Calculated properties

At the PBEsol ΔSCF on r2SCAN+rVV10 geometries level, a surface Zn atom (bonded to 3 O, and to Cl of the adsorbate; 0.1 Å above the adsorbate-free surface's top heavy atom; one of 3 alike) beside the adsorbed product of the step TiCl3* → TiCl2* + Cl* (earlier: TiCl4 dissociates at its bond to Cl) on clean wurtzite ZnO(10-10) (coverage 0.75 per nm²) (remark: its lab check passed, but had no case like this; its calibration, in a metal, may not carry over; the product may have lower forms) shows a Zn 2p3/2 binding energy (referenced to the vacuum level of the adsorbate-free surface, calibrated to one measured line) of 1026.61 eV.
At the HSE06 hybrid DFT level, Ru_Al in α-aluminum oxide in #167 (charge -2, spin 1/2, about C1 symmetry, nucleus: O with 4 Al at 1.84 to 2.02 Å, 4.77 Å from the atom with the most spin) (remark: this charge is never the stable one) shows a l = 1 component of the spin population in the atom's PAW sphere of 0.003 electrons.
According to r2SCAN meta-GGA, an O vacancy with added 2 H near the interface of SiO2 on Si0.75Ge0.25(001) strained to Si (0.3 Å into the Si0.75Ge0.25 from interface 1) (remark: one site in one model; shallow levels aren't counted) has a lowest-energy charge state over the entire Si0.75Ge0.25 bandgap of 0.00 e.
At the GGA-PBEsol level, Zn3 cluster adsorbed on clean ZrN(100) (lowest form found, unreacted with the surface) (remark: the same calculation in r2SCAN+rVV10 missed its lab check; the program warned about an electronic state) shows an energy to remove one atom from the cluster as an isolated adatom of 0.44 eV.
At the rev-vdW-DF2 level, an ordered monolayer of the carboxylic acid C7HF5O2 (R-COOH → RCOO* + ½ H2, R = pentafluorophenyl) on unmodified TiN (100) surface (2.8 molecules per nm², 1 per cell) shows an average number of bonds to the surface of 2 per molecule and an average adsorbate–substrate bond length d(O–Ti) of 2.09 Å.
At the DD-PBE0 on HSE06 geometries level, B on Ga's site next to Mn on Ga's site in wurtzite GaN in P63mc (charge +2, spin 1, about Cs symmetry) shows a total boron spin population of 0.00 electrons, a total gallium spin population of 0.09 electrons, a total manganese spin population of 2.03 electrons and a total nitrogen spin population of -0.12 electrons.
According to HISS, near-interfacial V_O defect with one S atom added, a-La2O3 on a-SiO2 (1.8 Å into the amorphous La2O3 from interface 1) (remark: one site in one model; one charge is only metastable; the glass itself may hold the carrier; the defect moves or rebonds away from this site; includes a wider rearrangement of the stack; its depth differs with its charge; a broken-symmetry spin state; the same calculation in HSE06 missed its lab check) has a (0/-2) charge transition level above the VBM of amorphous La2O3 of 5.45 eV.
At the rev-vdW-DF2//r2SCAN+rVV10 level, the reaction Co(acac)2* → Co(acac)2(g) at the added Co atom (originally bonded to 4 Cl) on CoCl2(10-14) with a single CoCl2 unit added (1.49 nm² cell) (remark: not checked against measurements; another spin state is close in energy; its electronic state is in doubt) shows an energy required for desorption of the etch product of 1.24 eV.
According to RPBE+D4, interstitial N at the coincidence interface of Si-terminated CoSi2(111) with two sheets of graphene (one solute atom per 1.10 nm², matched at 3:7 surface cells, rotated by 10.9°, graphene strained by 0.1% and 0.1%) (remark: not checked against measurements; an idealized interface, with no sites tried inside the graphene) has a segregation energy from its most stable form, which pushes one Co off its site into an interstice, in bulk CoSi2 (negative if bound) (most stable site) of -1.79 eV.
According to GGA-PBEsol, the band of the rock of NH2 bonded to Si (one mode per cell) at the reacting site before the step N-H* + N-HfCl3* → (N)2HfCl2* + HCl (earlier: HfCl4 binds at N-H and loses Cl as HCl) on β-Si3N4(0001) covered with NH2 (6.0 nm⁻²) and NH (6.0 nm⁻²) (1.5 nm² cell) (remark: not checked against measurements; less sure, as it couples to atoms that were held; rough, from few k-points) has an IR intensity per cell summed over both in-plane directions of 280 km/mol.
According to rev-vdW-DF2, the band of the wag of PH2 bonded to Ge (one mode per cell) at the reacting site after the step PH3(g) → PH2* + H* (at the two atoms of one dimer (bare Ge and bare Ge)) on bare Ge(001)-2×1 (2.6 nm² cell) (remark: the product may have lower forms) has an ω_harm of 615 cm-1.
At the r2SCAN meta-GGA level, an O atom (bonded to 3 Ga; 2.75 Å from the defect) at an O vacancy (charge +2; the missing O was bonded to 2 Ga and 1 Zn; nearest metals Ga at 2.3 Å, Ga at 2.5 Å, Ga at 2.6 Å, Zn at 3.1 Å and Ga at 3.4 Å) in amorphous oxide of Ga and Zn in the atomic ratio 2:1 (remark: such values missed their lab check; a learned potential made the glass) shows an electric quadrupole coupling constant C_Q of the O-17 nucleus of 5.86 MHz and an electric-field-gradient (EFG) asymmetry η of 0.33.
According to ωB97M-V//r2SCAN+rVV10, NH2 adsorbed on hydroxylated tetragonal SrTiO3(001), SrO-terminated, with 3.3 OH bridging two Sr and 3.3 lattice OH per nm² (coverage 0.83 per nm², intact) (remark: not checked against measurements; the real surface's reconstruction is left out; the surface is metastable, as it has a lower form) has an E_ads (negative for stable adsorption) of -0.62 eV.
At the detailed balance with unit sticking on RPBE//rev-vdW-DF2 level, adsorbed CH3C(CH2)CH3 on Al-terminated NiAl(100) (remark: the same calculation in rev-vdW-DF2 missed its lab check on binding energies) shows a log₁₀ of the desorption rate coefficient in s⁻¹ at 200 °C of 10.4, a log₁₀ of the desorption rate coefficient in s⁻¹ at 300 °C of 11.6 and a log₁₀ of the desorption rate coefficient in s⁻¹ at 400 °C of 12.4.
According to rev-vdW-DF2, the reaction SiCH3* + H* → CH4* + Si* on Ni/Si-terminated NiSi(010) (axes b < a < c) has a transition-state C–Si bond length for the bond being broken of 2.19 Å, a forming C-H bond distance at the TS of 1.40 Å, a ν‡ (magnitude of the imaginary frequency, fixed slab) of 1220 cm-1, a net QTAIM charge on the adsorbate in the transition state of 0.23 e and a ΔZPE‡ (forward) of -0.05 eV.
At the r2SCAN on r2SCAN+rVV10 geometries level, an O atom (bonded to C and Al; accepting an H bond from O; one of 2 alike) of intact adsorbed Al(OEt)3 on α-cristobalite SiO2(101) surface with 4.9 single silanol groups per nm² (coverage 0.61 per nm²) shows an atoms-in-molecules (AIM) charge on O in the ground state of -1.37 e, a q_Bader(O) with the core hole (hole charge included) of -0.76 e, an increase in the adsorbate's Bader electron population with the core hole (an overestimate of the charge transfer) of 0.09 and a difference between the highest and lowest initial-state O 1s shifts of like atoms of 0.20 eV.